First-principles data

formula, symmetry, system, theory, result
trigonal InGaSSe, "P3m1, No. 156", -, HSE06+D3, cell parameter a 3.801 Å; cell length c 8.263 Å; volumetric mass density 4.747 g/cc; avg. NN distance rNN 2.494 Å; average interlayer spacing 8.263 Å
trigonal Ta2MoCo9, "P-3m1, No. 164", -, r2SCAN meta-GGA, cell parameter a 5.069 Å; cell length c 6.206 Å; volumetric mass density 11.88 g/cc; avg. NN distance rNN 2.511 Å; min. internuclear distance 2.503 Å
Co2AlSi2, P-3m1, "Mo substituting for Co, 1 in 12", r2SCAN meta-GGA, cell parameter a 3.928 Å; cell length c 4.641 Å; average distance from the dopant site to its 11 nearest neighbors 2.577 Å; relative change in mean atomic volume 3.080 %
triclinic LiZnBO3, "P-1, No. 2", "Si on the B site (Si_B) (site 2 of 2), site fraction 1/8", r2SCAN meta-GGA, cell parameter a 5.095 Å; cell length b 6.233 Å; cell length c 8.105 Å; average distance from the dopant site to its 3 nearest neighbors 1.613 Å; relative change in mean atomic volume 5.150 %
Ba2Zn3In2, C2/m, "Al substituting for Zn (4-fold site), 1 in 12", r2SCAN meta-GGA, cell parameter a 13.00 Å; cell length b 4.606 Å; cell length c 7.206 Å; average distance from the dopant site to its 4 nearest neighbors 2.680 Å; relative change in mean atomic volume 0.542 %
monoclinic LaTl2BiSe4, "P2/m, No. 10", "Sb on the Bi site (Sb_Bi), site fraction 1/4", DFT (PBEsol), cell parameter a 7.421 Å; cell length b 4.283 Å; cell length c 7.890 Å; average distance from the dopant site to its 6 nearest neighbors 2.897 Å; relative change in mean atomic volume -0.458 %
orthorhombic Sn3SiGe4, "Amm2, No. 38", -, r2SCAN meta-GGA, cell parameter a 4.230 Å; cell length b 8.464 Å; cell length c 12.03 Å
Sr5Ge3, I4/mcm, "La substituting for Sr (4-fold site), 10% La", r2SCAN meta-GGA, cell parameter a 8.117 Å; cell length c 15.82 Å; average distance from the dopant site to its 4 nearest neighbors 3.195 Å; relative change in mean atomic volume -0.958 %